Simulation summary

- clean (111) surface of copper in comparison with amorphous SiO₂ bearing 4.1 OH per square nanometer, initial uptake of pentakis(dimethylamido)tantalum with no inhibitor, precursor gas at 10 Pa: transition-state theory on optB88-vdW//r²SCAN+rVV10 (no better than guessing on published processes) (remark: r2SCAN+rVV10 missed its lab check on sticking probabilities; first steps on ideal surfaces, not a film's selectivity; one patch of a glass that a learned potential made; the slab has a lower form; this approach missed its lab check on selectivity; uptake on Cu(111) may be too high) log10 of the uptake rate on Cu(111) over that on SiO2 (150 °C) 0.0, log10 of the uptake rate on Cu(111) over that on SiO2 (250 °C) -0.1, log10 of the uptake rate on Cu(111) over that on SiO2 (350 °C) -0.5